DFT results

Cd2 Hg2 S1 Te3 in No. 156, +1% isotropic strain within the (0001) plane; DFT-r2SCAN; lattice parameter a 4.577 angstrom; unit-cell edge length c 14.70 angstrom; D_calc 6.480 g/cm3; average nearest-neighbour interatomic distance 2.742 angstrom; distance from mercury to the closest atom in its first coordination shell 2.715 angstrom; distance from mercury to the furthest atom in its first coordination sphere 2.853 angstrom